- beta-N4Si3 (P6_3/m), point defect Ag_i, charge -2, spin 1/2, about Cs symmetry, nucleus: N with 3 Si at 1.73 to 1.77 Å, 3.38 Å from the atom with the most spin, mean of 2 alike: HSE (remark: this charge is never the stable one) ¹⁴N Fermi contact hyperfine constant 8.29 MHz, ¹⁴N anisotropic hyperfine constant b (A∥ = a + 2b) 1.22 MHz, ¹⁴N NQCC -2.30 MHz, quadrupolar asymmetry parameter ηQ 0.07, Voronoi atomic spin population ρ 0.028 electrons, s-projected spin magnetization within the atom's PAW sphere 0.003 electrons
- hexagonal BN, point defect Al_B, at the measured lattice, charge -1, spin 1/2, about Cs symmetry, nucleus: N with 2 B at 1.41 Å and 1 Al at 1.78 Å, 3.63 Å from the atom with the most spin, mean of 2 alike: HSE (remark: this charge is never the stable one) ¹⁴N Fermi contact hyperfine constant 3.54 MHz, ¹⁴N anisotropic hyperfine constant b (A∥ = a + 2b) 0.52 MHz, ¹⁴N NQCC -1.97 MHz, quadrupolar asymmetry parameter ηQ 0.13, Voronoi atomic spin population ρ 0.008 electrons, s-projected spin magnetization within the atom's PAW sphere 0.001 electrons
- wurtzite ZnO (P63mc), Cu on Zn's site next to N on O's site, charge -1, spin 1/2, about C3v symmetry, nucleus: N with 1 Cu at 1.87 Å and 3 Zn at 1.92 Å, part of the defect, 1.87 Å from the atom with the most spin: DD-PBE0 on HSE06 geometries ¹⁴N Fermi contact hyperfine constant 19.7 MHz, ¹⁴N anisotropic hyperfine constant b (A∥ = a + 2b) 9.23 MHz, ¹⁴N NQCC 1.27 MHz, Voronoi atomic spin population ρ 0.191 electrons
- monoclinic HfO2, Sn_Hf-N_i complex, charge 0, spin 1/2, about C1 symmetry, nucleus: N with 1 O at 1.32 Å, 1 Sn at 2.09 Å and 2 Hf at 2.25 to 2.41 Å, part of the defect and with the most spin: DD-PBE0 on HSE06 geometries ¹⁴N Fermi contact hyperfine constant 17.3 MHz, ¹⁴N anisotropic hyperfine constant b (A∥ = a + 2b) 28.7 MHz, Voronoi atomic spin population ρ 0.535 electrons
- wurtzite GaN (P63mc), interstitial Rh, charge +2, spin 1/2, about Cs symmetry, nucleus: N with 4 Ga at 1.94 to 2.06 Å and 1 Rh at 2.28 Å, 2.28 Å from the atom with the most spin: HSE ¹⁴N Fermi contact hyperfine constant 39.3 MHz, ¹⁴N anisotropic hyperfine constant b (A∥ = a + 2b) 5.08 MHz, ¹⁴N NQCC 0.75 MHz, quadrupolar asymmetry parameter ηQ 0.60, Voronoi atomic spin population ρ 0.105 electrons, s-projected spin magnetization within the atom's PAW sphere 0.014 electrons
- α-quartz GeO2, N_O-N_O complex, charge +1, spin 1/2, about C1 symmetry, nucleus: N with 1 N at 1.35 Å and 2 Ge at 1.92 to 1.96 Å, part of the defect, 1.35 Å from the atom with the most spin: r2SCAN on HSE06 geometries (remark: in a test radical the isotropic part was over 25% off the all-electron value) ¹⁴N Fermi contact hyperfine constant 36.0 MHz, ¹⁴N anisotropic hyperfine constant b (A∥ = a + 2b) 23.9 MHz
- AlN, point defect Cd_Al, charge +1, spin 1, about C1 symmetry, nucleus: N with 3 Al at 1.85 to 1.90 Å and 1 Cd at 2.11 Å, 3.47 Å from the atom with the most spin: HSE ¹⁴N Fermi contact hyperfine constant 3.59 MHz, ¹⁴N anisotropic hyperfine constant b (A∥ = a + 2b) 7.16 MHz, ¹⁴N NQCC 3.18 MHz, quadrupolar asymmetry parameter ηQ 0.11, Voronoi atomic spin population ρ 0.304 electrons, s-projected spin magnetization within the atom's PAW sphere 0.007 electrons
- monoclinic O2Zr (P2_1/c), N_O-Si_Zr complex, charge 0, spin 1/2, on the O site with 4 Zr at a mean 2.21 Å, about C1 symmetry, nucleus: N with 1 Si at 1.77 Å and 3 Zr at 2.42 to 2.86 Å, part of the defect and with the most spin: r2SCAN on HSE06 geometries (remark: this charge is never the stable one; in a test radical the isotropic part was over 25% off the all-electron value) ¹⁴N Fermi contact hyperfine constant 48.8 MHz, ¹⁴N anisotropic hyperfine constant b (A∥ = a + 2b) 35.8 MHz
- diamond (C), Mg_C-N_C complex, charge +1, spin 1, about C3v symmetry, nucleus: N with 3 C at 1.49 Å and 1 Mg at 1.80 Å, part of the defect, 3.02 Å from the atom with the most spin: DD-PBE0 on HSE06 geometries ¹⁴N Fermi contact hyperfine constant -1.55 MHz, ¹⁴N anisotropic hyperfine constant b (A∥ = a + 2b) -0.01 MHz, ¹⁴N NQCC -6.88 MHz, Voronoi atomic spin population ρ 0.001 electrons
- bixbyite In2O3, Al_In-N_O complex, charge +2, spin 1/2, on the In site with 6 O at a mean 2.19 Å, about C1 symmetry, nucleus: N with 1 O at 1.37 Å, 1 Al at 1.91 Å and 1 In at 2.53 Å, part of the defect and with the most spin: HSE ¹⁴N Fermi contact hyperfine constant 29.5 MHz, ¹⁴N anisotropic hyperfine constant b (A∥ = a + 2b) 35.8 MHz, ¹⁴N NQCC -5.99 MHz, quadrupolar asymmetry parameter ηQ 0.57, Voronoi atomic spin population ρ 0.714 electrons, s-projected spin magnetization within the atom's PAW sphere 0.019 electrons
- sapphire (Al2O3), N_O-Cu_i complex, charge -1, spin 1/2, about C1 symmetry, nucleus: N with 4 Al at 1.86 to 2.01 Å and 1 Cu at 1.93 Å, part of the defect, 3.79 Å from the atom with the most spin: DD-PBE0 on HSE06 geometries (remark: this charge is never the stable one) ¹⁴N Fermi contact hyperfine constant 3.67 MHz, ¹⁴N anisotropic hyperfine constant b (A∥ = a + 2b) 0.60 MHz, ¹⁴N NQCC -0.53 MHz, Voronoi atomic spin population ρ 0.006 electrons
- InGaZnO4 (P2/m), N on O's site next to a vacancy of In, Ga and Zn ordered in rows, charge +1, spin 1/2, on the In site with 6 O at a mean 2.19 Å and the O site with 1 Ga and 3 In at a mean 2.15 Å, about C1 symmetry, nucleus: N with 2 O at 1.37 to 1.38 Å, part of the defect and with the most spin: PBEsol on HSE06 geometries ¹⁴N Fermi contact hyperfine constant 27.7 MHz, ¹⁴N anisotropic hyperfine constant b (A∥ = a + 2b) 38.4 MHz, ¹⁴N NQCC 4.96 MHz, Voronoi atomic spin population ρ 0.646 electrons
- cubic O3Y2 (Ia-3), N_O-Si_Y complex, charge -1, spin 1/2, on the Y site with 6 O at a mean 2.28 Å, about C1 symmetry, nucleus: N with 1 Si at 1.74 Å and 3 Y at 2.41 to 2.47 Å, part of the defect, 4.38 Å from the atom with the most spin: r2SCAN on HSE06 geometries (remark: this charge is never the stable one; in a test radical the isotropic part was over 25% off the all-electron value) ¹⁴N Fermi contact hyperfine constant 1.11 MHz, ¹⁴N anisotropic hyperfine constant b (A∥ = a + 2b) 0.09 MHz